First-principles data

At the DFT (PBE) level, a free-standing 2D crystal of ordered GaSe0.5S0.5 shows a length of lattice vector a of 3.731 angstrom and a geometric thickness (center to center of the outermost atoms) of 4.750 angstrom.

At the DFT (PBEsol) level, CoAg2Cu intermetallic in C2/m, #12 shows a length of lattice vector a of 8.843 angstrom, a b-axis lattice constant of 2.680 angstrom, a cell parameter along the c axis of 4.774 angstrom, a density of 10.06 g/cm3, an avg. NN distance rNN of 2.675 angstrom and a lattice angle β of the conventional cell of 99.23 °.

At the DFT (PBE) level, Cd substituting for Ga (site 2 of 4) in Ga2AlSb3 in P1 (1 in 8) shows a length of lattice vector a of 4.409 angstrom, a b-axis lattice constant of 7.632 angstrom, a cell parameter along the c axis of 11.72 angstrom, a doped-site bond distance d_avg, averaged over the 4 nearest neighbours of 2.789 angstrom and a relative change in mean atomic volume of 1.112 %.

According to DFT (PBEsol), Co2PtCu2Al5 intermetallic in P4mm, #99 has a length of lattice vector a of 2.888 angstrom and a cell parameter along the c axis of 15.02 angstrom.